luzonite-type Ga₀.₇₅Al₀.₂₅As, chromium-for-gallium substitution, alloy with an ordered atomic arrangement; DFT-HSE06; minimum Cr–As interatomic distance in charge state +1: 2.44 Å; off-center displacement of Cr (charge state +1): 0.02 Å; minimum Cr–As interatomic distance in charge state 0: 2.46 Å; off-center displacement of Cr (charge state 0): 0.13 Å; minimum Cr–As interatomic distance in charge state -1: 2.50 Å; off-center displacement of Cr (charge state -1): 0.00 Å